[r2SCAN+rVV10] a-Si0.6Al0.35Y0.05O0.79N0.673 (remark: a learned potential made the glass): ρ = 3.059 g/cm3, E-modulus = 167 GPa, ⟨CN_cation⟩ = 4.21, average bond length d_avg = 1.796 Å, formation energy = -2.16 eV/atom